Computed values

Co3Ni3P2As4 (space group Cm), +1.6% (010) biaxial strain, out-of-plane dimension fixed; DFT-r2SCAN; D(E) averaged from about 0.4 eV below to about 0.4 eV above EF: 0.443 states/eV per atom
Li4TaIr3O8 (space group R-3m), at the lattice parameters of Li4TaCo3O8; DFT-PBEsol (remark: doubtful); D(E) averaged from about 0.4 eV below to about 0.4 eV above EF: 0.475 states/eV per atom
Si3C2Ge (space group P3m1), at 1.5 gigapascals; rev-vdW-DF2; D(E) averaged from about 0.4 eV below to about 0.4 eV above EF: 0.240 states/eV per atom
Mg10AlAs (space group Amm2); r²SCAN+rVV10; D(E) averaged from about 0.4 eV below to about 0.4 eV above EF: 0.359 states/eV per atom
Pd3As (space group I-4); rSCAN; D(E) averaged from about 0.4 eV below to about 0.4 eV above EF: 0.414 states/eV per atom
Ti2VSnSe8 (space group P-3m1); DFT (LDA); D(E) averaged from about 0.4 eV below to about 0.4 eV above EF: 0.452 states/eV per atom; spin polarization near EF: 26.38 %; largest local spin magnetic moment μ_spin: 1.062 μB
Mn2FeCo3Ni6 (space group Pmm2), (001)-plane biaxial strain: +1.6%; DFT-PBEsol; D(E) averaged from about 0.4 eV below to about 0.4 eV above EF: 1.130 states/eV per atom; spin polarization near EF: -22.30 %; largest local spin magnetic moment μ_spin: 3.155 μB
NbMo2TaS8 (space group P-6m2), at 1 GPa; PBE+D3(BJ) (remark: doubtful); D(E) averaged from about 0.4 eV below to about 0.4 eV above EF: 0.344 states/eV per atom
W3MoS2Te6 (space group Pm), -2.4% uniaxial strain along [100]; r²SCAN+D3(BJ); D(E) averaged from about 0.4 eV below to about 0.4 eV above EF: 0.215 states/eV per atom; E_strain: 6.897 meV/atom; uniaxial normal stress (compression negative): -3.779 GPa
fcc Li; DFT-PBE; D(E) averaged from about 0.4 eV below to about 0.4 eV above EF: 0.474 states/eV per atom
GaB12C2 (space group R-3m), -1.2% strain applied along the [0001] axis; PBE+D3 (remark: doubtful: the average over energy may be far from the value at the Fermi level itself, and can even change the other way); D(E) averaged from about 0.4 eV below to about 0.4 eV above EF: 0.125 states/eV per atom
Ta3Nb4C7 (space group C2/m); DFT-PBEsol; D(E) averaged from about 0.4 eV below to about 0.4 eV above EF: 0.331 states/eV per atom
TiZrGe (space group Cmcm); vdW-DF-cx; D(E) averaged from about 0.4 eV below to about 0.4 eV above EF: 1.157 states/eV per atom
LaRu4P12 (space group Im-3); DFT-PBEsol; D(E) averaged from about 0.4 eV below to about 0.4 eV above EF: 0.206 states/eV per atom
β-pyrochlore CsW2O6; PW91; D(E) averaged from about 0.4 eV below to about 0.4 eV above EF: 0.504 states/eV per atom
RuCuAl4 (space group P2_1/m), +1.5% strain applied along the [001] axis; DFT-PBE; D(E) averaged from about 0.4 eV below to about 0.4 eV above EF: 0.409 states/eV per atom
SnPb5C4Ge2 (space group P3m1), at 0.5 gigapascals; DFT-PBEsol; D(E) averaged from about 0.4 eV below to about 0.4 eV above EF: 0.240 states/eV per atom
PdNi5 (space group R32), treated as non-magnetic; DFT-PBE (remark: doubtful: the average over energy may be far from the value at the Fermi level itself, and can even change the other way); D(E) averaged from about 0.4 eV below to about 0.4 eV above EF: 2.242 states/eV per atom
WTa3Se2Te6 (space group P3m1); rev-vdW-DF2 (remark: doubtful); D(E) averaged from about 0.4 eV below to about 0.4 eV above EF: 0.602 states/eV per atom
SnSi5Ge5C (space group Pm), -2% strain applied along the [100] axis; DFT-r2SCAN; D(E) averaged from about 0.4 eV below to about 0.4 eV above EF: 0.092 states/eV per atom; E_strain: 3.381 meV/atom; uniaxial normal stress (compression negative): -2.724 GPa
Hf3Al3C5 (space group P6_3/mmc), (10-10)-plane biaxial strain: +2%; DFT-r2SCAN; D(E) averaged from about 0.4 eV below to about 0.4 eV above EF: 0.078 states/eV per atom; E_strain: 13.27 meV/atom; mean in-plane stress (negative in compression): 8.779 GPa
Pd2Ni6Ge7Si (space group Pm), -0.5% biaxial strain in the (001) plane; DFT-PBEsol; D(E) averaged from about 0.4 eV below to about 0.4 eV above EF: 0.305 states/eV per atom; E_strain: 0.605 meV/atom; mean in-plane stress (negative in compression): -1.214 GPa
Ta2Nb2V2C5N (space group Pm), (001)-plane biaxial strain: -1%; DFT-PBEsol; D(E) averaged from about 0.4 eV below to about 0.4 eV above EF: 0.480 states/eV per atom; E_strain: 2.563 meV/atom; mean in-plane stress (negative in compression): -3.530 GPa
Ni2Cu3Al (space group Pm); DFT-PBE; D(E) averaged from about 0.4 eV below to about 0.4 eV above EF: 0.749 states/eV per atom; spin polarization near EF: -26.07 %; largest local spin magnetic moment μ_spin: 0.381 μB